DFT (PBEsol) run on low-cristobalite SiO₂(101) (single-silanol coverage: 4.9 nm⁻²), band of the bend of OH bonded to Si (mixed with the Si-O stretch of OH bonded to Si; motion of the slab's own bonds; 5 modes per cell) at the reacting site after the step O-SiMe3* + Al2Me6 → O-Al2Me5* + SiMe4 (earlier: SiMe3(NMe2) binds at O-H and loses NMe2 as HNMe2), cell area 1.6 nm² (remark: not checked against measurements; the product may have lower forms) finished: IR intensity per cell from the dynamic dipole normal to the surface = 260 km/mol